With PBEsol, we obtain for the (110) surface plane of Al5 Fe1 Ru4 (P4/mmm) (6.3-Å-thick slab) a surface energy of 2.43 J/m2.
With r2SCAN, we obtain for the (10-10) surface of Hf2Co3Al (P63/mmc) (4.3 Å film) (remark: doubtful: the cells may be in different spin or electronic states, so their differences needn't come from the stated change) a surface energy of 2.60 J/m2.
Calculations on the (11-20) surface plane of C2 P1 Si1 Zr4 (P-6m2) (8.4-Å-thick slab) with r2SCAN+SOC (remark: doubtful: it includes the strain energy of another functional's geometry) yield a surface energy of 1.99 J/m2.
Calculations on the (100) surface plane of Cu1 Pd2 Ta1 (I4/mmm) (7.7-Å-thick slab) with EAM (force field) yield a surface energy of 1.65 J/m2.
Calculations on the (110) surface of Ca5RhPd4 (P4/mmm) (9.9 Å film) with SevenNet-0 (machine-learned potential) yield a surface energy of 0.61 J/m2.
Calculations on the (11-20) surface plane of Cs1 H1 Se1 (R3m) (11.2-Å-thick slab) with PBEsol yield a surface energy of 0.15 J/m2.
Calculations on the (11-20) surface plane of Au2 Ga1 Sr1 (P63/mmc) (11.3-Å-thick slab) with PBEsol yield a surface energy of 0.84 J/m2.
Calculations on the (100) surface of Mo2RuNi (I4/mmm) (7.6 Å film) with PBEsol yield a surface energy of 3.18 J/m2.
With optB88-vdW, we obtain for the (10-10) surface plane of In1 Ru1 Zr6 (R-3) (4.7-Å-thick slab) (remark: doubtful: it includes the strain energy of another functional's geometry) a surface energy of 1.58 J/m2.
Calculations on the (010) surface plane of HT-TiPtGe (Pnma) (5.8-Å-thick slab) with r2SCAN+SOC (remark: doubtful: it includes the strain energy of another functional's geometry) yield a surface energy of 2.05 J/m2.
Calculations on the (010) surface plane of As4 Cu1 Ge3 (Pmn21) (13.3-Å-thick slab) with r2SCAN+D3(BJ)-ATM (remark: doubtful: it includes the strain energy of another functional's geometry) yield a surface energy of 0.64 J/m2.
With MACE-MPA-0 (machine-learned potential), we obtain for the (110) surface plane of Al4 Mn1 (I4/m) (4.4-Å-thick slab) a surface energy of 1.39 J/m2.
With HSEsol, we obtain for the (11-20) surface plane of Be2 Mg1 P2 (P-3m1) (9.1-Å-thick slab) (remark: doubtful: it includes the strain energy of another functional's geometry) a surface energy of 1.04 J/m2.
With r2SCAN+SOC, we obtain for the (010) surface plane of Rh1 Ta5 (Cmmm) (6.8-Å-thick slab) (remark: doubtful: it includes the strain energy of another functional's geometry) a surface energy of 3.03 J/m2.
With r2SCAN+SOC, we obtain for the (10-10) surface plane of Ir2 Ti3 Zn3 (P-62m) (6.0-Å-thick slab) (remark: doubtful: it includes the strain energy of another functional's geometry) a surface energy of 2.36 J/m2.
With r2SCAN, we obtain for the (110) surface plane of Al1 Co2 Si1 (P4/mmm) (15.2-Å-thick slab) a surface energy of 2.06 J/m2.
With HSE06, we obtain for the (110) surface plane of Cu2 La3 Zn1 (P4/mmm) (5.1-Å-thick slab) (remark: doubtful: it includes the strain energy of another functional's geometry) a surface energy of 0.82 J/m2.
With vdW-DF-C09, we obtain for the (11-20) surface plane of Al2 Ga3 Y1 (P-3m1) (6.8-Å-thick slab) (remark: doubtful: it includes the strain energy of another functional's geometry) a surface energy of 1.19 J/m2.
Calculations on the (101) surface plane of Ge1 Pd2 (I4/mmm) (13.3-Å-thick slab) with HSE06 (remark: doubtful: it includes the strain energy of another functional's geometry) yield a surface energy of 0.81 J/m2.
With PBEsol, we obtain for the (001) surface of TeSe (P212121) (16.8 Å film) a surface energy of 0.13 J/m2.
With r2SCAN+D3(BJ), we obtain for the (010) surface plane of orthorhombic perovskite bismuth indate (Pna21) (5.6-Å-thick slab) a surface energy of 0.85 J/m2.
With PET-OMat-S (machine-learned potential), we obtain for the (010) surface plane of Al3 Ga2 P3 Sb2 (Imm2) (10.1-Å-thick slab) a surface energy of 0.71 J/m2.
Calculations on the (11-20) surface plane of In1 N1 Zr2 (R-3m) (8.1-Å-thick slab) with r2SCAN+SOC (remark: doubtful: it includes the strain energy of another functional's geometry) yield a surface energy of 1.68 J/m2.
Calculations on the (101) surface plane of O6 Sr3 Ti2 (I4/mmm) (7.6-Å-thick slab) with PBEsol yield a surface energy of 0.99 J/m2.